compound; space group; method; shear modulus [GPa]; Young's modulus [GPa]
BaNbO3; No. 63; r²SCAN+rVV10; 88; 227
Tb3Ni4P4; Immm; DFT-r2SCAN; 91; 225